Calculated properties

## intermetallic Sc$_4$Zr in C2/m
HSE12s results
density of states N(E) averaged over approximately E$_F$ ± 0.4 eV: 1.232 states/eV per atom